DFT results

Within r²SCAN, an O vacancy filled by one H in amorphous InGaZnO$_{4}$ (total charge 0, r(Zn–H) = 1.53 Å, r(H···O) = 2.53 Å to the nearest O) (remark: a learned potential made the glass) is found to have a Bader charge of H of -0.34 e.